CuAl2 (I4/mcm), randomly placed Nb atoms on Al sites, 11.9 per 100 lattice sites, or 18% of the Al sites | GGA-PBEsol | D$_{calc}$ 5.35 g/cm3 | ΔV/V$_0$ vs. the defect-free crystal with equal site count (uncertainty ≥ 0.5 percentage points) 0.8 %
diamond cubic Si (Fd-3m), Bi on Si's site next to a vacancy of Si, in its lowest form at each charge | DD-r2SCAN (remark: the spin is unsure) | lowest principal value of the force dipole tensor at defect charge q = 0 (positive when it dilates the crystal) -1.2 eV | median of the three elastic dipole tensor eigenvalues for the defect with charge 0 (positive when the crystal tends to expand) 2.1 eV | largest principal value of the elastic dipole tensor in charge state 0 (positive for lattice expansion) 3.9 eV
aluminum and hydrogen co-doped monoclinic ZrO$_2$ (P21/c) with cation-site and anion-site dopant fractions of 6.25% and 3.12% respectively, stress-free, one quasi-random Zr30Al2O62H2 cell | HSE06 on r2SCAN+rVV10 geometries (remark: not checked against measurements) | calculated bandgap (counting any defect levels) 4.91 eV
thermal Rh ALD (precursor: Rh(C$_2$H$_4$)$_2$(acac), reactant: O$_2$, substrate: Rh(100)), doses: 10 Pa for 2 s then 100 Pa for 10 s, with 5 s purges, acac: acetylacetonate | a mean-field microkinetic model on RPBE//rev-vdW-DF2 (worse than guessing on published processes) (remark: this model missed its lab check; the model has no sink for the precursor's carbon, so any that stays limits growth; saturation is unsure, as dense layers rebuild the surface; etching; that may be false, as this functional puts deposition too far uphill; the outcome rests on a by-product's vapour pressure, which is very unsure; etching may be this functional's error) | net growth per cycle (GPC) of Rh at 400 °C -2.2 atoms/nm²
Sb2Te3, recoiling Te atom, tetradymite structure, bonded to 3 Sb, 140-atom cell at 0 K, at r2SCAN+rVV10's lattice, kicked along [-0.48 1 -0.52 -0.01], 46° from pointing at a bonded neighbour, on a line that passes 0.2 Å from the Te atom 4.3 Å ahead, one trajectory after a recoil of 14.3 eV | r2SCAN molecular dynamics | number of Sb lattice sites left unoccupied 0.00 | number of Te lattice sites left unoccupied 1 | number of surviving interstitials, off-site atoms and antisites 2 | like-atom replacement count 1 | final distance of the primary recoil atom from its original lattice site 4.0 angstrom
gaseous MoCl6 | ωB97X-D3(BJ) | μ 0.02 D
near-interface Si dangling bond (back bonds: 2 Si, 1 O) in SiO$_2$ on Si(001), 1.2 Å into the Si from interface 1, total charge 0, reaction: Si-H + HCl → Si-Cl + H2 | r2SCAN + transition-state theory with a kT/h prefactor (remark: one path at one site in one model; not checked against measurements) | log10 k$_r$ (s⁻¹, ZPE-corrected, T = 125 °C) -16.5 | log10 k$_r$ (s⁻¹, ZPE-corrected, T = 400 °C) -4.3
outward diffusion of S at the Si/Ti-terminated Ti5Si3(0001) surface, 2.1 S atoms/nm², from its most stable site up to 2.15 Å deep to that on the surface | BEEF-vdW on rescaled rev-vdW-DF2 geometries (remark: not checked against measurements) | overall energy barrier without zero-point correction 2.66 eV
reaction Ru(EtCp)(dmpd)* → Ru(dmpd)* + (EtCp)* on Ru(10-15) precovered with 1.2 (EtCp) per nm², 1.69 nm² cell, dmpd: 2,4-dimethylpentadienyl | rev-vdW-DF2 (remark: the barrier may be far too high, as the path may not begin at the reactant's lowest pose; the saddle is mainly another motion than the bond's breaking) | breaking Ru-C bond distance at the TS 2.23 angstrom | abs(ν$_{imag}$) at the TS, rigid slab 45 cm^-1 | total net Bader charge of the adsorbed species in the TS geometry -0.92 e | ZPE difference between transition state and initial state -0.23 eV
gaseous BrCN, name: cyanogen bromide | G0W0@ωB97X-D3(BJ)//ωB97X-D3(BJ) | vertical ionization energy from occupied level 1 (counted from the HOMO, degenerate levels as one) 12.0 eV | vertical ionization energy from occupied level 2 (counted from the HOMO, degenerate levels as one) 13.9 eV | vertical ionization energy from occupied level 3 (counted from the HOMO, degenerate levels as one) 14.5 eV | vertical ionization energy from occupied level 4 (counted from the HOMO, degenerate levels as one) 18.2 eV
monoclinic HfO2 (P21/c), C on O's site next to Sn on Hf's site, charge -1, spin 1/2, on the O site with 4 Hf at a mean 2.20 Å, about C1 symmetry, nucleus: Hf with 6 O at 2.05 to 2.28 Å and 1 C at 2.31 Å, 2.31 Å from the atom with the most spin | PBEsol on HSE06 geometries (remark: this charge is never the stable one) | ∫(ρ↑ − ρ↓) dV over the atom's Voronoi cell 0.067 electrons
gas-phase CoCl$_2$ + SiF$_2$ → Co(SiClF$_2$)Cl insertion intermediate, quartet, with both the old and the new bonds | PBE0-D3(BJ)//ωB97X-D3(BJ) (remark: not checked against measurements) | H − H(separated reactants) at 298 K -99.4 kJ mol⁻¹
tetragonal W$_2$N of β-Mo$_2$N type, bare (001) surface, ordered monolayer of the phosphonic acid C4H11O3P (R-PO(OH)2 → RPO3H* + ½ H2, R = butyl), 3.64 molecules per nm², 2 per cell | optB88-vdW on rev-vdW-DF2 geometries (remark: this kind of calculation missed its lab check; such changes were mostly too negative; noisy by about 0.05 eV) | coating-induced work function change -2.01 eV
bare Mo(110) surface, band of the antisymmetric Si-C stretch of CH3 bonded to Mo and Si (one mode per cell) at the reacting site after the step SiMe3(NMe2) → SiMe3* + NMe2*, 1.1 nm² cell | r2SCAN+rVV10 (remark: not checked against measurements; the product may have lower forms) | IR intensity per cell with the field normal to the surface 0.0 km/mol
amorphous gallium-zinc oxide (5:1 Ga:Zn), O atom (of a hydroxyl; neighbours Ga at 2.06 Å (which has 6 O), Zn at 2.07 Å (4 O), Ga at 2.25 Å (5 O); H at 0.971 Å; 0.97 Å from the defect) at interstitial H (charge +1; as a hydroxyl; nearest metals Ga at 2.3 Å, Zn at 2.3 Å, Ga at 2.6 Å, Ga at 2.7 Å and Ga at 2.8 Å) | LAK on r2SCAN geometries (remark: such values missed their lab check; a learned potential made the glass; includes a lasting rearrangement of the glass) | ¹⁷O quadrupole coupling C_Q (eQV_zz/h) -6.74 MHz | EFG asymmetry parameter η 0.44
clean TiN(100), C atom (in C2H6Ga; bonded to 3 H and Ga; one of 2 alike) of the adsorbed product of the step GaMe3 → GaMe2* + Me*, coverage 0.86 per nm² | r2SCAN ΔSCF on r2SCAN+rVV10 geometries (remark: not checked against measurements; the program warned about the relaxation's electronic state; the product may have lower forms) | work-function-corrected C 1s BE shift (adsorbate-free surface Φ added) relative to C coordinated to 3 H and one Ga in trimethylgallium (TMG) vapor -2.79 eV | initial-state part of the C 1s shift (relative to C bonded to 3 H and Ga in gaseous GaMe3, after adding the adsorbate-free surface's work function) -0.43 eV | final-state (screening) part of the C 1s shift (relative to C bonded to 3 H and Ga in gaseous GaMe3, after adding the adsorbate-free surface's work function) -2.36 eV
reaction Al(MeCp)Cl2* → Al(MeCp)Cl* + Cl* on Al-terminated D023-ZrAl3(110) | harmonic transition-state theory on RPBE//rev-vdW-DF2 | log10 of the forward rate coefficient in s⁻¹ at 200 °C 12.3 | log10 of the forward rate coefficient in s⁻¹ at 300 °C 12.4 | log10 of the forward rate coefficient in s⁻¹ at 400 °C 12.4 | log10(k$_{rev}$/s⁻¹) at 300 °C, per site at unit coverages 10.7 | common logarithm of the reaction probability per molecule striking the surface from the gas at 300 °C 0.0
silicon dioxide, primary Si recoil, α-quartz structure, bonded to 4 O, 180-atom cell at 0 K, kicked about 3° off [0001], 42° from pointing at a bonded neighbour, on a line that passes 0.9 Å from the O atom 4.3 Å ahead, one trajectory after a recoil of 46.9 eV | r2SCAN molecular dynamics | excess potential energy over the defect-free crystal at t = 36.71 fs 32.83 eV | excess potential energy over the defect-free crystal at t = 55.16 fs 31.61 eV | excess potential energy over the defect-free crystal at t = 82.89 fs 34.92 eV | excess potential energy over the defect-free crystal at t = 124.14 fs 33.10 eV | excess potential energy over the defect-free crystal at t = 184.8 fs 31.13 eV | excess potential energy over the defect-free crystal at t = 275.71 fs 26.93 eV
bare m-ZrO$_2$($\bar{1}$11) surface, ordered monolayer of the carboxylic acid C13H23F3O2 (R-COOH → RCOO* + H*, R = 12,12,12-trifluorododecyl, H* on a surface anion), 2.25 molecules per nm², 1 per cell | BEEF-vdW on rev-vdW-DF2 geometries (remark: this kind of calculation missed its lab check; such changes were mostly too negative) | work function change upon coating (vacuum level shift, no band bending) -0.81 eV
V_S–NH complex near the a-HfO$_2$/monolayer MoS$_2$ interface, 1.5 Å into the monolayer MoS2 from interface 1 | HSE06+D3(BJ) (remark: one site in one model; the passivant doesn't stay bonded at the defect; includes a wider rearrangement of the stack; not checked against measurements) | passivation reaction energy (negative if exothermic) exchanging atoms with N2 molecules and H2 molecules (Fermi level at mid-gap of monolayer MoS2) -3.34 eV | passivation reaction energy (negative if exothermic) from NH3, releasing H2 (Fermi level at mid-gap of monolayer MoS2) -2.22 eV
bare NiAl(110), ordered monolayer of the carboxylic acid C9H18O2 (R-COOH → RCOO* + ½ H2, R = octyl), 4.33 molecules per nm², 1 per cell | r2SCAN+rVV10 on rev-vdW-DF2 geometries (remark: not checked against measurements) | SAM formation energy per molecule vs the unfunctionalized surface and gas-phase precursor (negative if exothermic) -2.11 eV | bare-surface work function Φ$_0$ 4.90 eV
amorphous gallium-zinc oxide (1:1 Ga:Zn), O atom (bonded to 2 Ga and 2 Zn; to 2 Ga and 1 Zn without the defect; 3.88 Å from the defect) at interstitial H (charge -1; as H on metal; nearest metals Zn at 1.7 Å, Zn at 1.7 Å, Zn at 3.2 Å, Ga at 3.3 Å and Ga at 3.3 Å) | LAK on r2SCAN geometries (remark: such values missed their lab check; a learned potential made the glass; usually not the lowest form at this charge) | ¹⁷O quadrupole coupling C_Q (eQV_zz/h) 4.31 MHz
La$_2$Si$_2$O$_7$ (amorphous), reaction Si-O + H2S → Si-SH + H-O of one molecule with one Si-O bond, at one 1.66 Å bond picked as typical, with the attacked Si bonded to 4 O, and the leaving O to 2 Si at an angle of 118° to the bond | PBE0-D3(BJ) on r2SCAN+rVV10 geometries (remark: a learned potential made the glass; the highest of 2 saddles; a higher saddle may lie on the way) | calculated zone-center band gap of the transition-state supercell 6.42 eV
SiC (P63mc), interstitial B at the C core of the Frank partial of vacancy type, 4H polytype, Burgers vector 1/4[0001], line along ⟨11-20⟩, fault plane (0001), lowest core structure found, one defect per 12.3 Å of line | HSE06 on r2SCAN geometries (remark: not checked against measurements) | thermodynamically stable defect charge state at the core, midgap Fermi level 0.00 e | ground-state charge of the defect in bulk material away from the dislocation, E$_F$ at the middle of the band gap 1 e | (+2/0) transition level above the bulk valence band maximum for the defect at the dislocation core 1.04 eV | (+3/+2) transition level above the bulk valence band maximum for the defect in bulk material 1.02 eV | (+2/+1) transition level above the bulk valence band maximum for the defect in bulk material 1.48 eV | (+1/-1) transition level above the bulk valence band maximum for the defect in bulk material 2.61 eV